DFT results

Formula & Space group & System & Functional & Result \\
\hline
tetragonal LaYPt$_2$B$_2$N$_2$ & #99 & - & HSE06 & theoretical band gap E$_g$ 0.00 eV \\
Ga3AlP2As2 & Amm2 & - & PET-OMat-S (machine-learned potential) & orientation-averaged phonon thermal conductivity at room temperature 28.34 W m-1 K-1; average lattice thermal conductivity of the isotopically pure crystal at room temperature 28.98 W m-1 K-1 \\
tetragonal MgCdSn$_2$P$_4$ & #82 & - & HISS & orientationally averaged effective hole mass (harmonic average) 0.320 m_e; polycrystalline shear modulus in the Voigt-Reuss-Hill approximation 34.21 GPa; E$_{Hill}$ 88.23 GPa; maximum zone-centre vibrational frequency of the computational cell 375.0 cm^-1; ΔH$_{mix}$ relative to CdSnP$_2$ (I$\bar{4}$2d) and MgSnP$_2$ (I$\bar{4}$2d) -1.004 meV atom⁻¹; Voigt-Reuss-Hill Poisson ratio ν$_{VRH}$ 0.289 \\
tetragonal Rh$_2$ZnGe & #123 & - & r2SCAN+D3(BJ) & theoretical band gap E$_g$ 0.00 eV \\
trigonal In$_2$AlP$_2$As & #164 & - & PBEsol+D3 & density of states N(E) averaged over approximately E$_F$ ± 0.2 eV 0.448 states/eV per atom \\
rhombohedral Ba$_4$N$_2$HCl & #166 & at the lattice parameters of Sr$_4$N$_2$HCl & r2SCAN & theoretical lowest direct bandgap 0.800 eV \\
rhombohedral ZnSnF$_6$ & #148 & - & PET-OMat-S (machine-learned potential) & lowest zone-center optical phonon frequency (negative if imaginary) 95.36 cm^-1 \\
orthorhombic Cs$_2$InSb & #38 & - & HSE06 & theoretical lowest direct bandgap 0.606 eV \\